Simulation summary

bixbyite In2O3, complex formed by oxygen-site nitrogen and a missing indium atom (N_O–V_In), charge 0, spin 1, on the In site with 6 O at a mean 2.19 Å, about C1 symmetry, nucleus: In with 5 O at 2.13 to 2.17 Å and 1 N at 2.50 Å, 2.5 Å from the atom with the most spin by DD-PBE0 on HSE06 geometries => quadrupole coupling eQVzz/h of ¹¹⁵In 198 MHz, net spin on the atom (in its Voronoi cell) 0.031 electrons